Crystal	Space group	System	Functional	Remark	Result
Lu<sub>2</sub>Ti<sub>4</sub>O<sub>11</sub>	#15	-	DFT (r2SCAN)	-	wavenumber of the most intense infrared band 194 1/cm; intensity of the strongest IR band 3117 km/mol; total infrared absorption intensity 23898 km/mol; maximum polar LO phonon wavenumber 820 1/cm
CoSbS	#61	-	DFT (r2SCAN)	-	total (electronic + ionic) dielectric constant 26.9
CuHg<sub>2</sub>BSe<sub>4</sub>	#82	-	DFT (r2SCAN)	-	electronic density of states N(E<sub>F</sub>) with SO coupling 0.001 per eV per atom
RbNaMgP<sub>2</sub>O<sub>7</sub>	#36	-	DFT (r2SCAN)	-	largest purely electronic Pockels coefficient r<sub>el</sub> 0.48 pm/V
Sm<sub>3</sub>NiAlS<sub>7</sub>	#173	T/K = 600	DFT (r2SCAN)	-	lattice thermal conductivity along the a axis 0.85 W/mK; κ<sub>L</sub>,b 0.85 W/mK; c-axis phonon thermal conductivity k<sub>ph</sub> 1.3 W/mK
Gd<sub>5</sub>Lu<sub>3</sub>O<sub>12</sub>	#24	T/K = 600	DFT (r2SCAN)	-	phonon thermal conductivity 5.0 W/mK; phonon thermal conductivity of the isotopically pure crystal 5.0 W/mK; phonon thermal conductivity κ<sub>ph</sub> in grains of size 100 nm 3.3 W/mK; lattice heat diffusivity 1.9 mm²/s; isochoric heat capacity Cv 2.61 MJ/(m³ K); heat-capacity-weighted mean anharmonic linewidth relative to frequency (%) 3.4
Sr<sub>3</sub>InCrO<sub>6</sub>	#167	-	r²SCAN+U	-	pressure dependence ∂ν<sub>i</sub>/∂P of the highest-frequency vibration 4.6 cm-1/GPa; Gruneisen parameter of the highest phonon mode 0.92; smallest Gruneisen parameter of phonon modes at 50 cm-1 and above 0.7; K 119 GPa
ScVO<sub>3</sub>	#62	-	r²SCAN+U and HSE06	-	wavenumber of the most intense infrared band 416 1/cm; intensity of the strongest IR band 839 km/mol; total infrared absorption intensity 5471 km/mol; maximum polar LO phonon wavenumber 780 1/cm
ZrGeTeSe<sub>3</sub>	#36	-	r²SCAN with spin–orbit coupling	The undoped crystal's own electrons and holes change the coefficient by 10 μV/K or more up to 10¹⁸ per cm³ at 600 K and up to 10¹⁹ at 900 K, and the second set's often at heavier doping and lower temperature too. Those values hang on the gap, and on giving electrons and holes the same relaxation time. r2SCAN usually makes a gap too narrow. HSE06 gives these bands a gap of 0.86 eV	c-axis Seebeck coefficient α<sub>c</sub> (undoped, T = 300 K) 281 μV K⁻¹; c-axis Seebeck coefficient α<sub>c</sub> (undoped, T = 600 K) 162 μV K⁻¹; c-axis Seebeck coefficient α<sub>c</sub> (undoped, T = 900 K) 130 μV K⁻¹
ZnGaON	#29	-	DFT (r2SCAN)	-	specific heat c<sub>v</sub> at 298 K 0.454 J/g·K
Li<sub>8</sub>PtO<sub>6</sub>	#148	-	hybrid DFT (HSE06)	-	optical dielectric constant 3.54; RI 1.88; double refraction 0.020; electronic zero-frequency reflectivity R(0) 0.094; electronic polarizability volume 13.7 Å³ per formula unit
Na<sub>4</sub>GeO<sub>4</sub>	#2	T/K = 300	DFT (r2SCAN)	-	percentage ratio of third-order to harmonic forces under classical thermal sampling 19; four-phonon share of heat-carrying phonon scattering in per cent 8; coherence contribution to lattice thermal conductivity in percent 16